crystal & system & functional & remark & result \\
\hline
(Bi, Li) co-doped CaTiO$_{3}$ perovskite (1 Bi and 1 Li on Ca sites per 8 f.u.) & unstressed, most stable arrangement identified, Pm space group & r2SCAN+rVV10 & not checked against measurements & average bond length at the Ca sites 2.457 Å; shortest Ca–X bond (X = any bonded atom) 2.295 Å; effective coordination number (ECN) of calcium 7.6; max. Ca displacement from ideal site 0.34 Å; average bond length at the Bi sites 2.452 Å; shortest Bi–X bond (X = any bonded atom) 2.293 Å \\
Ruddlesden-Popper Ca5Hf4O13 & stress-free, space group Cmc21 & r2SCAN+rVV10 & not checked against measurements & average bond length at the Ca sites 2.410 Å; shortest Ca–X bond (X = any bonded atom) 2.250 Å; effective coordination number (ECN) of calcium 6; max. Ca displacement from ideal site 0.41 Å; average bond length at the Hf sites 2.080 Å; shortest Hf–X bond (X = any bonded atom) 2.058 Å \\